{"formula": "Sr-Ca-Au compound Sr3CaAu", "sg": "Pm-3m", "xc": "DFT-PBEsol", "N(E) within ~0.2 eV of EF [states/eV per atom]": 0.814, "G_VRH [GPa]": 11.31, "E_VRH [GPa]": 28.88, "elastic stiffness coefficient c11 [GPa]": 44.51, "elastic stiffness coefficient c12 [GPa]": 10.01, "elastic stiffness coefficient c44 [GPa]": 8.48}